Computed values

When the aqueous cleavage of the B-O bond of B(OH)2-OSi(OH)3 (a cluster model of borosilicate glass) by water (helped by F⁻) (3 further explicit waters, etchant at 1 mol/L, associative path) is calculated with LC-ωPBE-D3(BJ)/SMD//B3LYP-D4 (remark: this method missed its lab check), the reactant-complex free energy at 25 °C, referenced to the free reactants is 7.6 kJ/mol, the first transition-state free energy referenced to the reactants at infinite separation (boron–oxygen bond formation, 25 °C) is 32.1 kJ/mol, the ΔG(INT1, adduct) at 25 °C relative to separated reactants is 23.7 kJ/mol, the ΔG‡(TS2, H transfer) measured from the separated reactants at 25 °C is 29.6 kJ/mol, the second-intermediate free energy referenced to the free reactants (adduct, 25 °C) is 21.3 kJ/mol and the ΔG‡ for B-O cleavage with H transfer via TS3 measured from the separated reactants at 25 °C is 45.6 kJ/mol.
We ran ωB97M-V/SMD//B3LYP-D4 on the acetic acid attack in water that cleaves the Ga–P bond of a Ga(OH)<sub>2</sub>(H<sub>2</sub>O)-PH<sub>2</sub> cluster used to model GaP (3 further explicit waters, etchant at 1 mol/L, a path on which the metal first binds the new group) (remark: this method missed its lab check; includes the metal's uptake of water; the metal may hold too few waters) and found that its reactant-complex free energy at 25 °C, referenced to the free reactants is -8.1 kJ/mol, its first transition-state free energy referenced to the reactants at infinite separation (gallium–oxygen bond formation, 25 °C) is 24.2 kJ/mol, its Gibbs energy change at 25 °C from the separated reactants to the first intermediate (bond uncleaved, metal bearing a new group other than water) is -21.8 kJ/mol, its ΔG‡(TS2, H transfer) measured from the separated reactants at 25 °C is 51.8 kJ/mol, its second-intermediate free energy referenced to the free reactants (bond not yet broken, entering group other than water bonded to the metal, 25 °C) is -2.6 kJ/mol and its ΔG of the product complex vs. separated reactants (25 °C) is -21.5 kJ/mol.